## Ba$_3$Nb$_2$O$_9$Sc [P$\bar{3}$m1, No. 164], neutral vacancy on the O sublattice (next to 1 Nb and 1 Sc), relative to the pure elements, supercell of 30 atoms
DFT (PBEsol) results
formation energy: 6.36 eV

## HfSeTe$_7$Zr$_3$ [Pm, No. 6], neutral vacancy on the Te sublattice (site 2 of 7), relative to the pure elements, supercell of 24 atoms
HSE06+D3(BJ) results
remark: doubtful: it includes the strain energy of another functional's geometry
formation energy: 3.71 eV